Simulation summary

amorphous InGaZnO4 of low density (4.75 g/cm³), Ga atom (bonded to 4 O; 3.21 Å from the defect) at interstitial H (charge +1; as a hydroxyl; nearest metals In at 2.5 Å, In at 2.6 Å, In at 2.7 Å, Zn at 2.9 Å and Ga at 3.2 Å); r2SCAN meta-GGA (remark: not checked against measurements; a learned potential made the glass; without the cell's charged background, about 0.2 eV higher per unit of positive charge; with the core hole its sign may differ); Ga 1s XPS binding energy shift (initial-state approximation) referenced to the mean of all Ga sites in the defect-free film 0.15 eV; change in the atom's initial-state Ga 1s binding energy on introducing the defect 0.15 eV
amorphous In-Ga mixed oxide with a molar In-to-Ga ratio of 1:2, Ga atom (bonded to 4 O; 3.87 Å from the defect) at an O vacancy holding one H (charge -1; as H on metal; the missing O was bonded to 2 In and 2 Ga; nearest metals Ga at 1.9 Å, Ga at 2.4 Å, In at 2.5 Å, In at 2.6 Å and In at 2.7 Å); r2SCAN meta-GGA (remark: not checked against measurements; a learned potential made the glass; metals trap two of the electrons, and in HSE06 such forms are almost never as stable as charge +1; without the cell's charged background, about 0.2 eV higher per unit of positive charge; with the core hole its sign may differ); Ga 1s XPS binding energy shift (initial-state approximation) referenced to the mean of all Ga sites in the defect-free film -0.05 eV; change in the atom's initial-state Ga 1s binding energy on introducing the defect -0.07 eV
Ga2O3 with an amorphous structure, Ga atom (bonded to 5 O; 3.80 Å from the defect) at an O vacancy holding one H (charge -1; as H on metal; the missing O was bonded to 3 Ga; nearest metals Ga at 1.5 Å, Ga at 1.7 Å, Ga at 2.2 Å, Ga at 2.9 Å and Ga at 3.4 Å); r2SCAN meta-GGA (remark: not checked against measurements; a learned potential made the glass; metals trap two of the electrons, and in HSE06 such forms are almost never as stable as charge +1; includes a lasting rearrangement of the glass; without the cell's charged background, about 0.2 eV higher per unit of positive charge; with the core hole its sign may differ); Ga 1s XPS binding energy shift (initial-state approximation) referenced to the mean of all Ga sites in the defect-free film -0.28 eV; change in the atom's initial-state Ga 1s binding energy on introducing the defect -0.16 eV
amorphous In-Ga mixed oxide with a molar In-to-Ga ratio of 1:5, Ga atom (bonded to 5 O; 2.91 Å from the defect) at interstitial H (charge +1; as a hydroxyl; nearest metals Ga at 2.4 Å, Ga at 2.6 Å, In at 2.7 Å, Ga at 2.9 Å and Ga at 3.6 Å); r2SCAN meta-GGA (remark: not checked against measurements; a learned potential made the glass; without the cell's charged background, about 0.2 eV higher per unit of positive charge; with the core hole its sign may differ); Ga 1s XPS binding energy shift (initial-state approximation) referenced to the mean of all Ga sites in the defect-free film -0.04 eV; change in the atom's initial-state Ga 1s binding energy on introducing the defect 0.04 eV